First-principles data

Within HSE06 on r²SCAN geometries, an O atom (bonded to 1 In, 1 Ga and 1 Zn; 3.30 Å from the defect) at interstitial H (charge -1; as H on metal; nearest metals Zn at 1.7 Å, Zn at 1.7 Å, Zn at 2.6 Å, Zn at 2.8 Å and Zn at 3.3 Å) in InGaZnO₄ in the amorphous state (remark: such values missed their lab check; a learned potential made the glass; usually not the lowest form at this charge; includes a lasting rearrangement of the glass) is found to have a quadrupole coupling C_Q of ¹⁷O of 5.19 MHz.
An In atom (neighbours O at 2.09, 2.10, 2.11, 2.17 and 2.18 Å; nearest metal Zn at 2.89 Å) in amorphous 1:3:2 indium-gallium-zinc oxide (defect-free, quenched sample 4) was studied in LAK ΔSCF on r²SCAN geometries (remark: not checked against measurements; a learned potential made the glass), where its core-level In 3d binding-energy shift (relative to its element's mean in the defect-free film) equals -0.21 eV.
Within r2SCAN meta-GGA, an O atom (bonded to 1 In and 2 Zn; 3.29 Å from the defect) at interstitial H (charge -1; as H on metal; nearest metals Zn at 1.6 Å, In at 2.1 Å, Ga at 2.7 Å, In at 2.8 Å and In at 3.3 Å) in amorphous 2:2:1 indium-gallium-zinc oxide (remark: not checked against measurements; a learned potential made the glass; usually not the lowest form at this charge; includes a lasting rearrangement of the glass; without the cell's charged background, about 0.2 eV higher per unit of positive charge; with the core hole its sign may differ) is found to have an initial-state O 1s binding-energy shift (relative to its element's mean in the defect-free film) of -0.84 eV and an initial-state O 1s binding-energy shift (relative to the same atom without the defect) of 0.18 eV.
An ordered monolayer of the thiol C12H26S (R-SH → RS* + ½ H2, R = dodecyl) on clean Mo(110) single-crystal surface (4.09 molecules per nm², 2 per cell) was studied in r²SCAN+rVV10 on rev-vdW-DF2 geometries (remark: not checked against measurements), where its reaction energy per molecule (from the uncoated surface and the gas, negative if favourable) equals -3.62 eV and its work function of the uncoated surface equals 4.77 eV.
Within PBE0-D3(BJ)//ωB97X-D3(BJ), the gas-phase dissociative ionization e⁻ + ZnCl(NMe2) → Zn(NMe2)⁺ + Cl + 2 e⁻ (remark: not checked against measurements) is found to have a thermochemical threshold energy at 0 K of 11.67 eV.
an isolated pair of neutral H and Sb atoms (lowest electronic state found, classical scattering by the repulsive part of the potential, by centre-of-mass energy) was studied in scalar-relativistic ωB97M-V (remark: not checked against measurements), where its momentum-transfer cross section (at 100 eV) equals 1.18 Å², its momentum-transfer cross section (at 300 eV) equals 0.550 Å², its momentum-transfer cross section (at 1000 eV) equals 0.204 Å² and its momentum-transfer cross section (at 3000 eV) equals 0.0654 Å².
adsorbed ClF₃ on CH₃-terminated amorphous SiO₂, with 4.1 CH₃ per nm² bonded to surface Si (coverage 0.69 per nm², intact) was studied in r²SCAN+rVV10 (remark: one small patch, and a learned potential made the glass; at best metastable, as a reacted form is lower in r2SCAN+rVV10), where its net Bader charge on the adsorbate equals -0.06 e and its vacuum level shift on adsorption equals 0.13 eV.
Within optB88-vdW//rev-vdW-DF2, CH₃NC(CH₃)NCH(ads) → CH₃CNCH₃(ads) + HCN(ads) on Ru(101̄1) (remark: not checked against measurements) is found to have a reaction energy (each species adsorbed separately) of -0.42 eV.
An O atom (bonded to 4 In; 3.57 Å from the defect) at an O vacancy holding one H (charge +1; as H on metal; the missing O was bonded to 3 In; nearest metals In at 2.1 Å, In at 2.3 Å, In at 2.4 Å, In at 2.9 Å and Zn at 3.2 Å) in amorphous 10:1:1 indium-gallium-zinc oxide was studied in r2SCAN meta-GGA (remark: not checked against measurements; a learned potential made the glass; without the cell's charged background, about 0.2 eV higher per unit of positive charge; with the core hole its sign may differ), where its initial-state O 1s binding-energy shift (relative to its element's mean in the defect-free film) equals 0.40 eV and its initial-state O 1s binding-energy shift (relative to the same atom without the defect) equals 0.13 eV.
Within r²SCAN ΔSCF on r²SCAN+rVV10 geometries, a C atom (bonded to 2 H, C and Al; C-C 1.53 Å, C-Al 1.99 Å; one of 2 alike) of intact adsorbed AlEt3 on bare Si(100), with buckled dimers (p(2×2)) (coverage 0.85 per nm²) (remark: its lab check passed, but had no case like this; at best metastable, as a reacted form is lower) is found to have a core-level C 1s binding energy (from the vacuum level of the adsorbate-free surface, calibrated to one measured line) of 287.93 eV.
Within PBE0-D3(BJ)//ωB97X-D3(BJ), the reactant complex of the gas-phase oxidative addition Ru(CH3)Cp(CO) + HI → RuH(CH3)CpI(CO) (singlet) (remark: not checked against measurements) is found to have an enthalpy at 298 K relative to the separated reactants of -78.8 kJ/mol.
ScRu2 in P63/mmc was studied in r²SCAN + spin-orbit coupling (remark: not checked against measurements), where its electron-phonon coupling constant λ equals 1.01, its transport electron-phonon coupling constant λ_tr (along a) equals 0.932, its transport electron-phonon coupling constant λ_tr (along c) equals 0.965 and its logarithmic average phonon energy ω_log equals 15.1 meV.
O interstitial at the (103)[010] symmetric tilt GB in C11b MoSi₂ (one solute atom per 0.99 nm²) was studied in r2SCAN meta-GGA (remark: not checked against measurements), where its Rice-Wang change in the work of separation per solute atom (negative if embrittling) (solute at its most stable site on either fracture surface) equals -3.40 eV, its change in the work of separation per area (solute at its most stable site on either fracture surface) equals -0.55 J/m² and its free-surface segregation energy from an interstitial site in bulk MoSi2 (negative if bound) (solute at its most stable site on either fracture surface) equals -4.75 eV.
the reaction SiO* → O* + Si* on Si-terminated CoSi2(111) was studied in harmonic transition-state theory on optB88-vdW//rev-vdW-DF2 (remark: the same calculation in rev-vdW-DF2 missed its lab check on barriers), where its log10 of the forward rate constant in s⁻¹ (200 °C) equals 1.4, its log10 of the forward rate constant in s⁻¹ (300 °C) equals 3.4, its log10 of the forward rate constant in s⁻¹ (400 °C) equals 4.8, its log10 of the backward rate constant in s⁻¹ (300 °C, per site at unit coverages) equals 10.1 and its log10 of the reaction probability per collision from the gas (300 °C) equals 0.0.
H₂SO₄-induced splitting of Al(OH)₂(H₂O)-OAl(OH)₂(H₂O) (Al₂O₃ model cluster) at its Al–O bond under aqueous conditions (3 further explicit waters, etchant at 1 mol/L, its parts already together, a path on which the metal first binds the new group) was studied in LC-ωPBE-D3(BJ)/SMD//B3LYP-D4 (remark: this method missed its lab check; the change with temperature is unreliable; the metal has fewer neighbors than in many solids, so may react far more easily than its film; the metal may hold too few waters; ωB97M-V's barriers on metals are below measured ones; forms with a further bridge, which can be much lower, were left out), where its log10 of the Eyring rate per bond in s⁻¹ (80 °C, 1 mol/L of preassociated etchant) equals 2.9 and its log10 of the Eyring rate per bond in s⁻¹ (160 °C, 1 mol/L of preassociated etchant) equals 4.4.
B-substituted wurtzite Al₀.₆₇Sc₀.₃₃N (8.33% cation-site substitution) ((0001) film at +3% biaxial strain, one quasi-random Al28Sc16B4N48 cell, single domain) was studied in r²SCAN+rVV10 (remark: this method missed its lab check; functionals disagree widely), where its piezoelectric constant d33,f of a clamped film (along its normal) equals 23.82 pm/V.